DFT results

| Formula | Symmetry | Functional | Bulk modulus in HSE06 [GPa] | Shear modulus in HSE06 [GPa] | Young's modulus in HSE06 [GPa] | experiment |
|---|---|---|---|---|---|---|
| hexagonal La2O3 | P-3m1 | HSE | 123 | 42 | 112 | bulk modulus = 113 GPa (A-type hexagonal) |
| LiGaSi2N4 | I-4 | HSE | 200 | 129 | 319 | - |
| AcN7P2Si2 | Pmn21 | HSE | 126 | 99 | 234 | - |
| Ba2O6RhTa | Fm-3m | HSE | 182 | 107 | 267 | - |
| Be2O3Zn | Cmc21 | HSE | 196 | 111 | 281 | - |